When HCHO on Ru(0001) at an initial Cp coverage of 1.9 nm⁻² (1.59 nm² cell) is calculated with rev-vdW-DF2 (remark: this method missed its lab check on clean surfaces), the adsorption energy (negative if bound) is -1.42 eV.